DFT results

With r2SCAN+rVV10, we obtain for hexagonal wurtzite Al0.75Sc0.25N having Zn on 12.5% of its cation sites and compensating vacancies on 4.17% of its N sites (zero stress, one Al30Sc12Zn6N46 special quasirandom structure (SQS)) a c-axis longitudinal speed of sound under open-circuit conditions of 8.25 km s⁻¹. With DFT-HSE06, we obtain for wurtzite-structure AlN with 16.7% of its cation sites occupied by B (zero stress, one Al40B8N48 special quasirandom structure (SQS)) a c-axis longitudinal speed of sound under open-circuit conditions of 11.30 km s⁻¹. With DFT (LDA), we obtain for wurtzite-structure AlN with 8.33% of its cation sites occupied by La ((0001) film, -1% biaxial strain, one Al44La4N48 SQS) (remark: not checked against measurements) a c-axis longitudinal speed of sound under open-circuit conditions of 9.74 km s⁻¹. With DFT-PBEsol, we obtain for wurtzite-structure AlN with 8.33% of its cation sites occupied by B ((0001) film, -3% biaxial strain, one Al44B4N48 SQS) (remark: not checked against measurements) a c-axis longitudinal speed of sound under open-circuit conditions of 11.54 km s⁻¹. With DFT-r2SCAN, we obtain for B-doped wurtzite AlN with B on 25% of cation sites, confined to alternate (0001) planes (fully relaxed Al36B12N48 supercell) a c-axis longitudinal speed of sound under open-circuit conditions of 11.78 km s⁻¹. With DFT-r2SCAN, we obtain for Mg and Hf co-doped wurtzite AlN (8.33% and 8.33% of cation sites, respectively) ((0001) film, +1% biaxial strain, one Al40Mg4Hf4N48 SQS) (remark: not checked against measurements) a c-axis longitudinal speed of sound under open-circuit conditions of 8.96 km s⁻¹. With DFT (LDA), we obtain for wurtzite-structure Ga0.75Sc0.25N with 8.33% of its cation sites occupied by Y (zero stress, one Ga32Sc12Y4N48 special quasirandom structure (SQS)) (remark: not checked against measurements) a c-axis longitudinal speed of sound under open-circuit conditions of 6.86 km s⁻¹. With r2SCAN+rVV10, we obtain for Mg and Si co-doped wurtzite AlN (16.7% and 16.7% of cation sites, respectively) ((0001) film, -1% biaxial strain, one Al32Mg8Si8N48 SQS) (remark: not checked against measurements) a c-axis longitudinal speed of sound under open-circuit conditions of 10.97 km s⁻¹. Calculations on wurtzite AlN with substitutional Si (8.33% of cations) and substitutional C (8.33% of anions) (zero stress, one Al44Si4C4N44 special quasirandom structure (SQS)) with r2SCAN+rVV10 yield a c-axis longitudinal speed of sound under open-circuit conditions of 11.19 km s⁻¹. Calculations on Zn and Ti co-doped wurtzite GaN (16.7% and 16.7% of cation sites, respectively) ((0001) film, +2% biaxial strain, one Ga32Zn8Ti8N48 SQS) with DFT-r2SCAN (remark: not checked against measurements) yield a c-axis longitudinal speed of sound under open-circuit conditions of 7.25 km s⁻¹. Calculations on wz-Al0.67Sc0.33N with Hf and compensating vacancies on 12.5% and 4.17% of the cation lattice sites, respectively (zero stress, one Al24Sc16Hf6N48 special quasirandom structure (SQS)) with DFT (LDA) yield a c-axis longitudinal speed of sound under open-circuit conditions of 7.02 km s⁻¹. Calculations on As-doped wurtzite AlN (8.33% anion substitution) (fully relaxed Al48N44As4 supercell) with DFT-HSE06 yield a c-axis longitudinal speed of sound under open-circuit conditions of 10.56 km s⁻¹. Calculations on wurtzite-structure Al0.67Sc0.33N with 4.17% of its cation sites occupied by Gd (zero stress, one Al30Sc16Gd2N48 special quasirandom structure (SQS)) with r2SCAN+rVV10 yield a c-axis longitudinal speed of sound under open-circuit conditions of 8.30 km s⁻¹. With r2SCAN+rVV10, we obtain for wurtzite AlN with In on 8.33% of the cation sites and La on 8.33% of the cation sites (stress-free, one quasi-random Al40In4La4N48 cell) a c-axis longitudinal speed of sound under open-circuit conditions of 9.09 km s⁻¹. Calculations on wurtzite-structure GaN with 8.33% of its cation sites occupied by B (zero stress, one Ga44B4N48 special quasirandom structure (SQS)) with DFT-PBEsol (remark: not checked against measurements) yield a c-axis longitudinal speed of sound under open-circuit conditions of 8.14 km s⁻¹. Calculations on wz-Al0.67Sc0.33N with Si and compensating vacancies on 6.25% and 2.08% of the cation lattice sites, respectively (zero stress, one Al28Sc16Si3N48 special quasirandom structure (SQS)) with DFT-r2SCAN yield a c-axis longitudinal speed of sound under open-circuit conditions of 8.67 km s⁻¹.